Formula  Space group  Case  Method  Remark  Formation enthalpy [eV per atom]
Sr2MgO2I2  C2/m, no. 12  -  MACE-MPA-0 (machine-learned potential)  -  -2.32
Ba2Cu4Sn2SeS5Te2  P1, no. 1  -  PET-OMat-S+D3(BJ) (machine-learned potential)  -  -0.70
FrCrS2  R-3m, no. 166  -  HSE  -  -1.04
Pd2PtGa2  C2  -  mBEEF  doubtful: it includes the strain energy of another functional's geometry  -0.59
Sr2ZrIrO6  C2/m, no. 12  -  HSE  -  -2.55
ScIn2AlGaN5  Cm, no. 8  -  HSE  -  -0.67
Tl2MnSiSe4  I-42m, no. 121  -  SevenNet-l3i5 (machine-learned potential)  -  -0.47
Ru2PdNiSiGe3  P1, no. 1  P1 order with 17% unlike pairs  r²SCAN  -  -0.36
RbAuC2  P42/mmc, no. 131  -  GGA-PBEsol  -  0.27
Sr2IrPt3Tl4  P-4m2, no. 115  -  r²SCAN  -  -0.34
Y4HfRh5  P4/mmm  -  MACE-MPA-0 (machine-learned potential)  -  -0.86
BaLaNaS3  Cmcm  -  WC  -  -1.95